First-principles data

HgGa2O2Se2 (space group P1) by SevenNet-l3i5 (machine-learned potential) => lowest optical phonon at the zone centre (negative if imaginary) 49.34 cm⁻¹
YTiZr6Cu4 (space group I4mm) by MACE-MPA-0 (machine-learned potential) => lowest optical phonon at the zone centre (negative if imaginary) 33.85 cm⁻¹